Q: What does r²SCAN give for AuNiFe6 (I4/mmm, tetragonal)?
A: The maximum local moment m_max is 3.04 Bohr magnetons, the saturation magnetisation μ_0M_s is 2.09 T, the unsigned degree of spin polarisation at E_F is 61 % and the energy by which FM order is favored over the best competing order is 142 meV per magnetic atom.

Task: estimate the GGA-PBE result for Cs9GdTe6 (I-4).
Answer: maximum local moment m_max 6.96 Bohr magnetons, saturation magnetisation μ_0M_s 0.09 T and energy by which FM order is favored over the best competing order 0.0 meV per magnetic atom

Q: What does r2SCAN+rVV10 give for V2NiBr6 (P2/m, monoclinic) (remark: the magnetic order is undecided)?
A: The maximum local moment m_max is 2.46 Bohr magnetons, the saturation magnetisation μ_0M_s is 0.00 T and the energy by which FM order is favored over the best competing order is -73 meV per magnetic atom.

Task: estimate the r²SCAN result for EuNa2SiO4 (I-42m, tetragonal).
Answer: maximum local moment m_max 6.84 Bohr magnetons, saturation magnetisation μ_0M_s 0.79 T and energy by which FM order is favored over the best competing order 1 meV per magnetic atom

Q: What does r²SCAN give for CrCoCsCl6 (F-43m, cubic)?
A: The maximum local moment m_max is 2.84 Bohr magnetons, the saturation magnetisation μ_0M_s is 0.31 T and the energy by which FM order is favored over the best competing order is 12 meV per magnetic atom.

Q: What does GGA-PBE give for Cr3KSe3S2 (P21/m, monoclinic)?
A: The maximum local moment m_max is 2.66 Bohr magnetons, the saturation magnetisation μ_0M_s is 0.00 T and the energy by which FM order is favored over the best competing order is -46.9 meV per magnetic atom.

Q: What does r²SCAN give for Cu3Mg2Gd (P4/mmm, tetragonal)?
A: The maximum local moment m_max is 7.20 Bohr magnetons, the saturation magnetisation μ_0M_s is 0.00 T, the unsigned degree of spin polarisation at E_F is 0.0 % and the energy by which FM order is favored over the best competing order is -6 meV per magnetic atom.

Q: What does r²SCAN give for Mn2EuP2 (P-3m1, trigonal) (remark: the magnetic order is undecided)?
A: The maximum local moment m_max is 6.69 Bohr magnetons, the saturation magnetisation μ_0M_s is 0.00 T, the unsigned degree of spin polarisation at E_F is 0.0 % and the energy by which FM order is favored over the best competing order is -236 meV per magnetic atom.

Q: What does r2SCAN+rVV10 give for TcAg2I2Cl4 (I4/mmm, tetragonal)?
A: The maximum local moment m_max is 2.26 Bohr magnetons, the saturation magnetisation μ_0M_s is 0.15 T, the unsigned degree of spin polarisation at E_F is 52 % and the energy by which FM order is favored over the best competing order is 4 meV per magnetic atom.

Q: What does r2SCAN+rVV10 give for MnUC2 (Pnma, orthorhombic)?
A: The maximum local moment m_max is 2.22 Bohr magnetons, the saturation magnetisation μ_0M_s is 0.00 T, the unsigned degree of spin polarisation at E_F is 0.0 % and the energy by which FM order is favored over the best competing order is -15 meV per magnetic atom.

Task: estimate the r²SCAN result for RhZr2Hf (I-42m, tetragonal).
Answer: maximum local moment m_max 0.12 Bohr magnetons, saturation magnetisation μ_0M_s 0.04 T, unsigned degree of spin polarisation at E_F 7 % and energy by which FM order is favored over the best competing order 4 meV per magnetic atom

Task: estimate the r2SCAN+U result for LiGdW2O8 (P2/c) (remark: the magnetic order is undecided).
Answer: maximum local moment m_max 6.85 Bohr magnetons, saturation magnetisation μ_0M_s 0.00 T and energy by which FM order is favored over the best competing order 0.0 meV per magnetic atom

Q: What does r2SCAN+rVV10 give for Na2CoO3 (Cmc21)?
A: The maximum local moment m_max is 2.80 Bohr magnetons, the saturation magnetisation μ_0M_s is 0.00 T and the energy by which FM order is favored over the best competing order is -309 meV per magnetic atom.

Q: What does r²SCAN give for Cu10Gd2P7 (R-3m, rhombohedral) (remark: the magnetic order is undecided)?
A: The maximum local moment m_max is 7.03 Bohr magnetons, the saturation magnetisation μ_0M_s is 0.00 T, the unsigned degree of spin polarisation at E_F is 0.0 % and the energy by which FM order is favored over the best competing order is -1 meV per magnetic atom.

Task: estimate the GGA-PBE result for Rh2CoNb5 (P-4m2, tetragonal).
Answer: maximum local moment m_max 0.55 Bohr magnetons, saturation magnetisation μ_0M_s 0.00 T, unsigned degree of spin polarisation at E_F 0.0 % and energy by which FM order is favored over the best competing order -0.5 meV per magnetic atom

Q: What does r2SCAN+U give for Fe6Mg5O11 (C2, monoclinic)?
A: The maximum local moment m_max is 3.40 Bohr magnetons, the saturation magnetisation μ_0M_s is 0.00 T and the energy by which FM order is favored over the best competing order is -21 meV per magnetic atom.

Task: estimate the r²SCAN result for Mn2FeCo3Si3 (Amm2).
Answer: maximum local moment m_max 3.29 Bohr magnetons, saturation magnetisation μ_0M_s 1.24 T, unsigned degree of spin polarisation at E_F 58 % and energy by which FM order is favored over the best competing order 55 meV per magnetic atom

Task: estimate the r2SCAN+U+rVV10 result for Ti2MnBr8 (C2/m, monoclinic).
Answer: maximum local moment m_max 4.53 Bohr magnetons, saturation magnetisation μ_0M_s 0.00 T and energy by which FM order is favored over the best competing order -1 meV per magnetic atom

Task: estimate the r2SCAN+U result for FeAgO2 (Pna21, orthorhombic).
Answer: maximum local moment m_max 3.70 Bohr magnetons, saturation magnetisation μ_0M_s 0.00 T and energy by which FM order is favored over the best competing order -274 meV per magnetic atom

Q: What does r2SCAN+U give for Mg2CoMnO4 (Cmmm)?
A: The maximum local moment m_max is 4.17 Bohr magnetons, the saturation magnetisation μ_0M_s is 0.00 T and the energy by which FM order is favored over the best competing order is -83 meV per magnetic atom.

Q: What does r2SCAN+U+rVV10 give for Na2Mn5Cl12 (C2/m) (remark: the magnetic order is undecided)?
A: The maximum local moment m_max is 4.49 Bohr magnetons, the saturation magnetisation μ_0M_s is 0.00 T and the energy by which FM order is favored over the best competing order is -1.9 meV per magnetic atom.

Task: estimate the r2SCAN+U result for CoCsF4 (P4/mmm, tetragonal).
Answer: maximum local moment m_max 3.08 Bohr magnetons, saturation magnetisation μ_0M_s 0.00 T and energy by which FM order is favored over the best competing order -128 meV per magnetic atom

Q: What does r2SCAN+U give for Cs3NiO2(O2)2 (C2) (remark: the magnetic order is undecided)?
A: The maximum local moment m_max is 0.80 Bohr magnetons, the saturation magnetisation μ_0M_s is 0.14 T and the energy by which FM order is favored over the best competing order is 1 meV per magnetic atom.

Q: What does GGA-PBE give for FeCl2 (R-3, rhombohedral)?
A: The maximum local moment m_max is 3.37 Bohr magnetons, the saturation magnetisation μ_0M_s is 0.22 T and the energy by which FM order is favored over the best competing order is -60 meV per magnetic atom.
Measurements on FeCl2 (hexagonal, R-3m) find an ordered moment of 4.4 μB (for Fe, neutron diffraction). Measurements on FeCl2 (phase not stated) find a saturation magnetisation of 0.758 T (single crystal, along c, 1.3 K, field-induced saturation of a metamagnet).